We ran PBEsol on HSE06 geometries on the V_As–Si_As complex in cubic gallium arsenide (charge +1, spin 1/2, about Cs symmetry, nucleus: As with 4 Ga at 2.45 to 2.48 Å, 2.45 Å from the atom with the most spin) (remark: this charge is never the stable one; the isotropic part lacks core polarization; in a test radical the isotropic part was over 25% off the all-electron value) and found that its isotropic ⁷⁵As hyperfine coupling a is 19.1 MHz and its axial ⁷⁵As hyperfine coupling b (A∥ = a + 2b) is 10.9 MHz.